First-principles data

At the HSE06 ΔSCF on r2SCAN+rVV10 geometries level, a C atom (in C2H6AlO; bonded to 3 H and Al) of the adsorbed product of the step O-AlMe2* + N2O → O-AlMe(OMe)* + N2 (earlier: AlMe3 monomer binds at O-H and loses Me as CH4) on (101) face of alpha-cristobalite SiO$_2$ carrying 4.9 hydroxyls per square nanometre as single silanols (θ = 0.61 nm⁻²) (remark: its lab check passed, but had no case like this; the product may have lower forms) shows a core-level C 1s binding energy (from the vacuum level of the adsorbate-free surface, calibrated to one measured line) of 289.14 eV.
According to HSE06 ΔSCF on r2SCAN+rVV10 geometries, a C atom (bonded to 2 H, C and Zn) of intact adsorbed ZnEt2 on fluorinated (001)-oriented m-HfO$_2$ slab with 7.6 bridge-bonded F atoms per nm² (θ = 0.95 nm⁻²) (remark: its lab check passed, but had no case like this; one of several forms of this termination; the surface is metastable, as it has a lower form) has a core-level C 1s binding energy (from the vacuum level of the adsorbate-free surface, calibrated to one measured line) of 289.07 eV.